{"formula": "Ba2GeSi", "sg": "Amm2", "xc": "DFT (r2SCAN)", "Ba-5d N(E_F) per eV per Ba atom": 0.30, "Ge-4s N(E_F) per eV per Ge atom": 0.017, "Ge-4p N(E_F) per eV per Ge atom": 0.098, "Si-3p N(E_F) per eV per Si atom": 0.097}